Relaxed structures from a DFT study of Fe on Ga's site near the interface of amorphous Al2O3 on amorphous InGaZnO4

They can include metastable forms and reference structures, such as a clean host or a free molecule. Learned potentials proposed many of the starting structures, and made any amorphous part.

A periodic cell (Al104FeGa39In40O316Zn40, charge +1, net moment 4 μB), relaxed in HSE06:
540
Lattice="11 11 0 -11 11 0 0 0 25.6374" pbc="T T T"
O -3.417 9.436 0.239
O 7.585 9.464 0.215
O 0.263 9.896 0.234
O 0.271 20.889 0.216
Ga -2.677 3.735 0.286
Fe -2.819 14.703 0.388
In 2.587 3.939 0.479
In 2.614 14.954 0.463
O -5.293 7.177 0.641
O 5.715 7.206 0.639
Zn -4.224 11.114 0.643
Zn 6.894 11.221 0.633
Zn -7.389 11.522 0.696
Zn 3.532 11.559 0.658
In 3.583 7.514 1.043
O -2.162 16.197 1.033
In -1.584 20.072 1.034
O -2.002 5.308 1.051
In -0.033 6.114 1.131
In -7.4 7.533 1.08
O 1.4 7.692 1.094
In -1.587 9.058 1.084
Ga -5.306 16.335 1.058
Ga 5.692 16.301 1.085
O 1.403 18.705 1.116
O -5.013 14.229 1.181
O 5.815 14.221 1.171
In -0.013 17.141 1.183
O 3.85 5.39 1.261
O 3.83 16.401 1.299
O -1.912 2.668 1.61
Zn -0.003 2.857 1.605
O -7.654 9.749 1.568
O 3.349 9.817 1.566
O -7.885 13.221 1.627
O 2.992 13.218 1.632
O -1.954 13.748 1.558
Zn 0.043 13.86 1.615
O 0.409 0.928 1.722
O 0.293 11.952 1.69
Zn -9.525 9.649 1.817
Zn 1.478 9.606 1.806
O 0.936 4.441 2.16
O -5.437 11.311 2.155
O 5.826 11.288 2.316
O 0.787 15.48 2.257
O -1.323 7.488 2.52
O 8.838 10.513 2.5
O -1.325 18.44 2.484
O -2.162 10.464 2.615
Ga -5.173 13.061 2.558
Ga 5.85 13.109 2.568
O -4.601 5.566 2.868
Zn -2.553 5.761 2.897
O -4.622 16.576 2.851
O 4.299 7.704 3.049
Zn -2.597 16.832 3.007
O -6.637 7.709 3.099
Ga -0.59 11.25 3.127
Ga 10.393 11.268 3.091
In -6.658 9.889 3.436
In 4.291 9.878 3.443
Ga -8.112 12.997 3.42
Ga 2.879 13.021 3.443
Zn -2.12 2.852 3.523
O 0.456 9.685 3.485
O 0.422 20.689 3.484
Zn -2.14 13.802 3.579
O 1.112 6.682 3.659
O -3.785 12.883 3.744
O 1.112 17.711 3.715
O 7.196 13.036 3.814
Ga 1.395 4.841 3.933
Ga -0.217 7.919 3.941
O -6.347 13.63 3.89
O 4.627 13.664 3.869
Ga -0.226 18.942 3.934
Zn -5.963 15.643 3.994
Zn 5.007 15.698 4.008
Ga 1.318 15.859 4.019
In 7.4 10.901 4.135
O -8.074 11.314 4.085
O 2.918 11.334 4.112
O -1.749 15.53 4.233
O -1.715 4.557 4.254
Zn 2.906 7.101 4.26
In 6.008 7.329 4.273
In -4.919 7.377 4.326
Zn 2.943 18.103 4.287
O 1.687 2.979 4.353
O 6.043 9.38 4.393
O -4.857 9.451 4.351
In -3.398 10.894 4.401
O -0.879 12.493 4.418
O 1.675 13.99 4.386
O -0.859 1.443 4.48
O 3.249 5.162 4.548
O 3.203 16.163 4.581
Zn -9.348 10.149 5.019
Zn 1.642 10.135 5.023
O -3.094 17.895 4.958
O -3.075 6.95 5.101
O -7.976 8.822 5.142
O 3.023 8.803 5.136
O 8.768 10.072 5.506
Ga 5.707 13.394 5.507
O -4.782 15.14 5.507
O 6.176 15.194 5.538
Ga -5.31 13.359 5.555
Zn 0.145 2.936 5.661
O -0.309 8.063 5.727
Zn 0.125 13.748 5.662
O -0.379 19.079 5.722
O 0.869 4.874 5.832
O -2.098 10.153 5.843
O 6.575 11.864 5.932
O 0.807 15.856 5.904
In -2.75 5.018 5.963
In -2.763 16.006 5.951
O -5.934 6.839 6.119
O 5.111 6.795 6.12
O -4.352 11.91 6.062
In 2.79 4.013 6.345
In 2.76 14.987 6.361
In 9.791 11.533 6.502
O -6.888 13.291 6.576
O 4.133 13.283 6.572
In -2.342 19.228 6.553
Zn 0.312 6.483 6.705
In -2.246 8.215 6.705
O -10.152 10.718 6.713
Zn 0.284 17.523 6.716
O 0.972 10.67 6.772
In 3.935 8.256 6.936
O -1.266 2.591 7.029
In -7.1 8.3 6.958
In -1.067 11.383 7.136
Zn -8.28 11.91 7.133
Zn 2.776 11.875 7.096
O -1.265 13.493 7.129
O 1.488 2.532 7.186
O 1.483 13.476 7.182
O 4.203 10.347 7.313
O -6.819 10.389 7.34
O -1.627 17.307 7.348
Zn -5.376 5.383 7.382
O -1.55 6.242 7.385
Zn -5.361 16.375 7.419
O 1.836 7.573 7.588
O 1.73 18.684 7.614
In 6.38 10.808 7.668
O -3.565 4.433 7.793
O -3.953 8.801 7.846
O 7.055 8.793 7.783
In -4.594 10.822 7.796
O -3.564 15.434 7.786
Ga 0.924 9.168 7.875
Ga 0.829 20.3 7.924
O 3.979 4.482 7.98
O 3.975 15.463 7.977
O 8.439 11.412 8.151
O -0.805 8.914 8.464
O -2.62 11.386 8.547
In 8.087 13.552 8.503
Ga 4.411 13.695 8.539
In -2.952 13.569 8.559
Ga -6.639 13.717 8.556
O -0.86 20.055 8.648
O -4.962 12.917 8.661
O 6.081 12.875 8.651
In 0.245 3.018 8.811
In 0.236 14.037 8.787
Zn -2.419 5.49 9.027
O 4.235 8.287 9.038
Zn -2.466 16.554 9.001
O -6.802 8.314 9.058
O 3.343 12.127 9.095
O -7.699 12.177 9.116
Ga -7.125 10.211 9.225
Ga 3.909 10.177 9.208
O -5.104 6.093 9.277
O 5.935 6.079 9.312
O 2.001 9.701 9.342
O -0.094 11.988 9.326
O -9.028 9.764 9.36
O -0.038 1.084 9.524
O -1.559 3.771 9.642
Zn 2.274 7.537 9.581
In 6.317 8.129 9.635
O -1.545 14.851 9.63
Zn 2.252 18.575 9.579
In -4.7 8.116 9.666
O 5.722 10.359 9.802
O -5.356 10.421 9.883
O 1.654 3.911 10.021
In 9.363 10.927 9.993
Zn 1.634 11.491 10.008
O 1.633 14.892 10.018
Ga -1.015 7.95 10.072
Zn -9.347 11.511 10.147
O -2.663 7.061 10.207
O -2.678 18.093 10.226
Ga -1.002 18.921 10.161
Ga 4.709 5.28 10.412
O 0.475 6.948 10.392
O -6.505 14.423 10.386
O 4.49 14.418 10.355
Ga 4.691 16.275 10.37
O 0.481 17.918 10.404
In -1.641 11.246 10.534
Zn 6.137 12.229 10.556
Zn -4.987 12.369 10.577
O 8.085 12.497 10.592
O -3.058 12.785 10.711
O 3.225 6.411 10.79
O 3.196 17.396 10.779
Ga 2.834 3.034 11.209
Ga 2.847 14.002 11.164
O -1.256 9.366 11.29
O -1.244 20.385 11.32
In 1.166 5.339 11.61
O 2.099 12.396 11.609
In 1.214 16.336 11.627
In -1.81 2.835 11.743
O -8.839 12.419 11.719
In -1.85 14.112 11.712
O -7.612 9.343 11.854
O 3.403 9.356 11.851
O -5.573 5.916 12.027
Zn -3.446 6.268 11.963
Ga -6.784 7.503 11.988
Ga 4.231 7.512 12.004
O -5.101 8.458 11.958
O 5.911 8.462 11.988
Zn -3.507 17.387 11.996
O 5.429 5.924 12.064
O 5.24 12.216 12.236
O -0.061 3.692 12.264
O -5.78 12.219 12.293
O -0.045 14.705 12.302
O -2.891 4.514 12.394
Zn -5.978 10.319 12.355
Zn 5.008 10.324 12.418
O 2.825 4.274 12.53
O -0.905 12.032 12.484
O 2.826 15.201 12.529
O -2.906 15.668 12.482
O -0.873 1.083 12.801
Ga 0.898 12.243 12.969
Ga 0.948 1.262 13.08
Ga -1.2 8.892 13.088
Ga -1.198 19.969 13.126
O -2.704 7.748 13.212
O -2.699 18.799 13.249
Ga -8.704 9.115 13.346
Ga 2.285 9.108 13.321
O 0.544 8.267 13.426
Zn 4.343 15.875 13.43
O 0.544 19.29 13.438
Zn 4.342 4.879 13.473
O 3.259 7.367 13.53
O 3.257 18.344 13.522
O 0.575 5.615 13.653
Ga -5.039 13.025 13.72
Ga 5.932 13.033 13.694
O 0.613 16.622 13.657
Ga -4.317 8.429 13.771
Ga 6.688 8.458 13.811
O -3.175 13.209 13.791
O 7.782 13.179 13.774
O -9.451 10.75 13.933
O 1.5 10.75 13.87
O -5.121 14.824 14.038
O 5.872 14.836 14.028
Al 0.058 3.993 14.051
Al -3.245 4.053 14.059
O -4.732 10.183 14.073
O 6.235 10.204 14.092
Al 0.06 15.015 14.105
Al -3.269 15.1 14.109
O 1.016 2.539 14.346
O 0.851 13.425 14.328
O -1.493 9.976 14.543
O 9.494 9.954 14.624
Al 0.642 6.978 14.663
Al 0.654 17.994 14.664
O -1.556 3.801 14.843
In -1.703 12.082 14.789
In 9.301 12.079 14.804
O -1.579 14.861 14.867
O -3.524 5.575 15.036
O -7.884 9.222 15.121
O 3.08 9.247 15.109
O -3.557 16.604 15.088
O -5.263 7.593 15.217
Al -7.354 7.497 15.332
Al 3.628 7.523 15.343
O 5.738 7.63 15.257
O 4.126 16.683 15.347
O 4.125 5.714 15.363
O -5.653 12.452 15.405
O 5.307 12.457 15.377
O -0.814 7.259 15.597
Al 1.905 10.451 15.62
O -0.794 18.241 15.621
Al -9.04 10.435 15.676
Al -4.806 10.919 15.679
Al 6.176 10.946 15.694
O 3.084 3.412 15.848
Al -5.168 5.674 15.81
O 1.967 6.777 15.759
O 3.056 14.384 15.805
O 1.979 17.771 15.761
Al -5.187 16.727 15.877
Al -1.189 8.999 16.022
O 0.674 15.252 16.029
Al 1.414 2.53 16.094
O 0.674 4.272 16.116
Al 2.453 5.054 16.103
Al -2.371 6.501 16.063
Al 1.38 13.508 16.067
Al 2.453 16.04 16.076
Al -2.356 17.502 16.073
Al -1.16 19.979 16.074
O -3.162 11.308 16.224
O 7.816 11.329 16.232
O -2.825 8.27 16.337
O -8.751 12.004 16.322
O 2.218 11.992 16.305
O 8.196 8.254 16.387
O 0.439 9.687 16.369
Al -6.394 13.769 16.428
Al 4.587 13.766 16.41
O 0.475 20.662 16.389
O -0.465 1.879 16.465
O -0.51 12.878 16.459
Al -1.164 3.581 16.667
Al -1.212 14.575 16.676
O -5.47 9.742 16.793
O 5.528 9.765 16.818
O -5.262 15.122 16.802
O 5.745 15.1 16.78
Al -4.496 8.21 16.926
Al 6.519 8.238 16.958
O -2.059 5.149 17.194
O -2.941 13.819 17.246
O 8.085 13.817 17.245
O -2.077 16.155 17.218
O -4.321 6.386 17.346
O -7.031 7.654 17.294
O 3.946 7.681 17.296
O -4.358 17.411 17.403
Al -3.711 4.329 17.615
Al -3.725 15.338 17.64
O -8.27 10.162 17.698
O 2.715 10.176 17.715
Al -6.812 9.303 17.843
Al -3.104 12.158 17.775
Al 7.903 12.165 17.785
O 2.509 16.2 17.849
O 2.525 5.222 17.87
Al 4.176 9.325 17.853
O -6.705 12.94 17.937
O 4.281 12.938 17.925
O 1.52 13.582 18.049
O 1.541 2.582 18.072
Al 0.971 9.594 18.082
Al 2.623 12.054 18.142
Al 0.988 20.582 18.099
Al -8.364 12.059 18.151
Al 2.724 6.888 18.338
Al 2.73 17.868 18.323
O -0.674 3.518 18.504
O -0.683 14.521 18.494
Al -0.107 1.795 18.65
Al 1.152 4.312 18.635
O 1.366 7.959 18.561
O -0.811 9.104 18.574
O -4.517 11.534 18.639
Al 1.151 15.305 18.649
O 1.379 18.945 18.57
O -0.804 20.096 18.579
O -4.275 8.485 18.707
O 6.748 8.514 18.734
O 6.486 11.553 18.656
Al -0.121 12.8 18.659
O -10.128 11.207 18.842
O 0.853 11.216 18.838
O -1.684 11.83 18.763
O 9.33 11.818 18.758
O 0.123 5.755 18.902
O 0.119 16.748 18.898
Al -3.793 6.78 19.142
Al -1.537 5.054 19.207
Al -1.543 16.057 19.222
Al -3.791 17.802 19.166
O -3.535 4.751 19.325
O -2.057 6.838 19.319
Al -0.308 7.448 19.276
O -3.531 15.749 19.348
O -2.054 17.838 19.349
Al -0.3 18.44 19.286
Al -5.882 12.513 19.47
Al 5.109 12.52 19.468
O -6.452 9.349 19.628
O 4.551 9.359 19.634
Al -1.518 10.314 19.652
Al 9.486 10.311 19.662
Al -4.623 9.967 19.781
Al 6.38 9.985 19.8
O 3.464 6.753 19.944
O -7.661 11.887 19.887
O 3.336 11.895 19.885
O 3.469 17.735 19.932
O 1.885 4.249 20.342
O 1.886 15.247 20.344
O -5.043 6.392 20.352
O 5.952 6.4 20.361
O -5.016 13.81 20.445
O 5.984 13.811 20.45
O 0.457 1.915 20.459
O -3.009 10.162 20.489
O 7.996 10.191 20.513
O 0.452 12.931 20.453
Al -6.15 7.766 20.729
Al 4.848 7.779 20.735
Al -10.025 11.2 20.729
Al 0.963 11.21 20.723
Al -4.847 15.631 20.785
Al 6.161 15.629 20.784
O -1.231 4.714 20.938
O -8.937 9.754 20.853
O 2.054 9.77 20.852
Al -7.25 10.469 20.933
Al 3.745 10.476 20.941
O -5.426 11.359 20.873
O 5.566 11.366 20.884
O -1.213 15.701 20.949
O 0.1 7.484 21.004
O 0.114 18.473 21.009
Al 2.952 5.485 21.05
O -0.571 10.391 21.089
Al 2.96 16.48 21.052
O -0.557 21.377 21.096
Al 1.313 3.005 21.471
O -4.805 8.792 21.452
O 6.202 8.797 21.46
Al 1.31 14.009 21.48
O 4.376 4.584 21.641
O 4.382 15.576 21.635
Al 0.058 5.784 21.799
Al 1.656 8.178 21.764
Al -4.395 12.67 21.799
Al 6.604 12.671 21.802
Al 0.073 16.778 21.812
Al 1.667 19.167 21.772
O -7.38 8.236 22
O 3.612 8.261 21.995
O 1.825 6.291 22.143
Al -3.403 9.618 22.117
Al 7.597 9.626 22.135
O -2.735 13.348 22.228
O 8.267 13.343 22.239
O 1.839 17.285 22.151
O -3.807 4.847 22.3
O -3.808 15.867 22.292
Al -2.119 4.193 22.383
Al -2.13 15.202 22.385
O -9.991 11.454 22.55
O 0.987 11.476 22.536
O 2.698 13.449 22.497
O -8.305 13.454 22.51
O 0.443 3.978 22.624
O 0.48 14.998 22.649
O -7.137 10.927 22.737
O 3.858 10.936 22.752
Al -0.404 10.24 22.867
Al -6.852 14.369 22.907
Al 4.152 14.359 22.897
Al -0.388 21.234 22.877
O -1.947 9.071 22.983
O 9.06 9.074 22.994
O -4.001 11.107 22.986
O 7.005 11.116 23.007
O -1.205 5.935 23.084
O -5.374 13.418 23.105
O 5.613 13.387 23.12
O -1.195 16.942 23.088
O 0.756 8.859 23.268
Al -8.522 11.848 23.316
Al 2.459 11.851 23.301
O 0.756 19.835 23.28
O -5.948 6.45 23.608
O 5.046 6.484 23.602
Al -6.844 7.906 23.626
Al 4.152 7.944 23.619
Al -4.409 5.743 23.71
Al -5.641 10.82 23.678
Al 5.352 10.859 23.711
Al -4.416 16.775 23.687
Al -1.71 7.457 23.754
Al -2.273 12.762 23.849
Al -1.704 18.46 23.756
Al 8.695 12.705 23.853
O -1.678 3.526 24.19
O -3.403 7.145 24.187
O -5.624 9.128 24.241
O 5.373 9.153 24.234
O -1.02 11.529 24.173
O 9.994 11.52 24.178
O -1.687 14.55 24.164
O -3.402 18.161 24.188
Al 0.108 3.91 24.313
Al 0.081 14.93 24.327
O -6.92 14.471 24.681
O 4.07 14.484 24.663
O 2.836 8.067 24.75
O 2.842 19.03 24.759
Al 1.039 8.39 24.997
O -8.824 11.521 24.981
O 2.125 11.535 24.958
Al -5.272 13.655 24.985
Al 5.726 13.658 25.013
Al 1.062 19.38 25.009
O -4.304 4.592 25.101
O -5.78 11.823 25.148
O -4.329 15.616 25.071
O 1.012 5.109 25.204
O -0.732 7.658 25.226
Al -4.435 8.192 25.176
Al 6.561 8.226 25.167
O 5.186 11.824 25.21
O -3.473 13.015 25.169
O 7.505 12.954 25.173
O 0.585 2.548 25.321
O 0.543 13.558 25.326
O 0.984 16.104 25.266
O -0.738 18.622 25.25
Al 0.456 0.723 25.483
Al 0.41 11.726 25.472
